{"compound": "ordered Mg₀.₁₂₅Zn₀.₈₇₅Se", "space_group": "F4̄3m, no. 216", "system": "In-on-Zn substitution, alloy with ordered site occupancy, 4b crystallographic site with 4 adjacent selenium atoms, 2.47 Å away on average", "method": "HSE", "shortest In–Se bond length, q = +1 [Å]": 2.60, "In dopant offset from the lattice site at q = +1 [Å]": 0.01}